First-principles data

Task: estimate the harmonic transition-state theory on optB88-vdW//rev-vdW-DF2 result for the dissociation of adsorbed Al(C2H5)2(CH3O) into adsorbed Al(C2H5)(CH3O) and C2H5 on the Al-terminated Al3Ta(110) surface (remark: the same calculation in rev-vdW-DF2 missed its lab check on barriers; an earlier saddle may be higher; no saddle, and the path may rise further).
Answer: log10 of the rate constant of the forward reaction in s⁻¹ at 200 °C 12.5, log10 of the rate constant of the forward reaction in s⁻¹ at 300 °C 12.9, log10 of the rate constant of the forward reaction in s⁻¹ at 400 °C 13.1, log10 of the backward rate constant in site⁻¹ s⁻¹ at 300 °C and unit coverages 13.1 and log10 of the reactive uptake coefficient per gas-surface collision at T = 300 °C 0.0

Task: estimate the harmonic transition-state theory on RPBE//rev-vdW-DF2 result for the reaction CH3NH2* → CH2NH2* + H* on Si-terminated ZrSi2(021) (axes c < a < b).
Answer: log10 of the rate constant of the forward reaction in s⁻¹ at 200 °C -1.1, log10 of the rate constant of the forward reaction in s⁻¹ at 300 °C 1.2, log10 of the rate constant of the forward reaction in s⁻¹ at 400 °C 2.8, log10 of the backward rate constant in site⁻¹ s⁻¹ at 300 °C and unit coverages -3.1 and log10 of the reactive uptake coefficient per gas-surface collision at T = 300 °C -12.3

Task: estimate the harmonic transition-state theory on RPBE//rev-vdW-DF2 result for the bond-breaking step NH2NH* → NHNH* + H* on oxygen-precovered ruthenium (0001), 11.8 O nm⁻² (lateral cell area: 1.02 nm²).
Answer: log10 of the rate constant of the forward reaction in s⁻¹ at 200 °C -2.8, log10 of the rate constant of the forward reaction in s⁻¹ at 300 °C 0.0, log10 of the rate constant of the forward reaction in s⁻¹ at 400 °C 2.0 and log10 of the backward rate constant in site⁻¹ s⁻¹ at 300 °C and unit coverages 7.1

Q: What does harmonic transition-state theory on rev-vdW-DF2 give for (CH3)2NNH2(a) → N(CH3)2(a) + NH2(a), TiN(100), N/Ti termination (remark: this method missed its lab check on barriers)?
A: The log10 of the rate constant of the forward reaction in s⁻¹ at 200 °C is 9.6, the log10 of the rate constant of the forward reaction in s⁻¹ at 300 °C is 10.2, the log10 of the rate constant of the forward reaction in s⁻¹ at 400 °C is 10.7, the log10 of the backward rate constant in site⁻¹ s⁻¹ at 300 °C and unit coverages is -4.3 and the log10 of the reactive uptake coefficient per gas-surface collision at T = 300 °C is 0.0.

Task: estimate the harmonic transition-state theory on optB88-vdW//rev-vdW-DF2 result for the reaction Ru(tmm)(CO)3* → Ru(CO)3* + tmm* on Al-terminated RuAl(100) (tmm: trimethylenemethane) (remark: the same calculation in rev-vdW-DF2 missed its lab check on barriers; DFT didn't follow the whole path).
Answer: log10 of the rate constant of the forward reaction in s⁻¹ at 200 °C 10.1, log10 of the rate constant of the forward reaction in s⁻¹ at 300 °C 10.6, log10 of the rate constant of the forward reaction in s⁻¹ at 400 °C 11.0, log10 of the backward rate constant in site⁻¹ s⁻¹ at 300 °C and unit coverages -14.0 and log10 of the reactive uptake coefficient per gas-surface collision at T = 300 °C 0.0

Task: estimate the harmonic transition-state theory on optB88-vdW//rev-vdW-DF2 result for the reaction Rh(acac)(cod)* → Rh(cyclo[CH2CH2CHCHCH2CHCHCH])(acac)* + H* on Rh(211) (acac: acetylacetonate, cod: 1,5-cyclooctadiene) (remark: the same calculation in rev-vdW-DF2 missed its lab check on barriers).
Answer: log10 of the rate constant of the forward reaction in s⁻¹ at 200 °C 6.5, log10 of the rate constant of the forward reaction in s⁻¹ at 300 °C 7.7, log10 of the rate constant of the forward reaction in s⁻¹ at 400 °C 8.5, log10 of the backward rate constant in site⁻¹ s⁻¹ at 300 °C and unit coverages -5.8 and log10 of the reactive uptake coefficient per gas-surface collision at T = 300 °C 0.0

Task: estimate the harmonic transition-state theory on rev-vdW-DF2 result for the decomposition of surface-bound CFCOH to surface-bound CFCO and hydrogen adatom on Cu(111) (remark: this method missed its lab check on barriers).
Answer: log10 of the rate constant of the forward reaction in s⁻¹ at 200 °C 0.3, log10 of the rate constant of the forward reaction in s⁻¹ at 300 °C 2.6, log10 of the rate constant of the forward reaction in s⁻¹ at 400 °C 4.2, log10 of the backward rate constant in site⁻¹ s⁻¹ at 300 °C and unit coverages 4.3 and log10 of the reactive uptake coefficient per gas-surface collision at T = 300 °C 0.0

Q: What does harmonic transition-state theory on optB88-vdW//rev-vdW-DF2 give for the surface reaction CH3O_ads → HCHO_ads + H_ads on NiAl(110), Al/Ni termination (remark: the same calculation in rev-vdW-DF2 missed its lab check on barriers)?
A: The log10 of the rate constant of the forward reaction in s⁻¹ at 200 °C is -0.5, the log10 of the rate constant of the forward reaction in s⁻¹ at 300 °C is 1.7, the log10 of the rate constant of the forward reaction in s⁻¹ at 400 °C is 3.3 and the log10 of the backward rate constant in site⁻¹ s⁻¹ at 300 °C and unit coverages is 7.3.